Sr6In2NF (Fm-3m), Sn substituting for In, 1 in 8 by r²SCAN -> substitution energy -1.05 eV
NbMn4P2 (P4_2/mnm, No. 136), (001) slab, 5.4 Å thick film by r2SCAN+rVV10 -> density of states within about 0.4 eV of the Fermi level 1.086 states/eV per atom
Ca3PBr2Cl (P4/mmm) by r²SCAN -> energy of formation -2.17 eV per atom
δ-Pd2Al3 (P-3m1), Si substituting for Pd, 1 in 18 by r²SCAN -> density of states within about 0.4 eV of the Fermi level 0.203 states/eV per atom